ML GeSe (structure type: SnS), at +4% strain along the armchair axis with the other axis held, uniform polarization reversal at fixed lattice, s is the path length over all atoms / r2SCAN+rVV10 (remark: not checked against measurements) / energy change from the start of the path to s = 0.22 Å 80.2 meV per 4-atom cell / energy change from the start of the path to s = 0.47 Å 371.4 meV per 4-atom cell / energy change from the start of the path to s = 0.7 Å 523.9 meV per 4-atom cell / energy change from the start of the path to s = 1.04 Å 318.8 meV per 4-atom cell / energy change from the start of the path to s = 1.37 Å 233.3 meV per 4-atom cell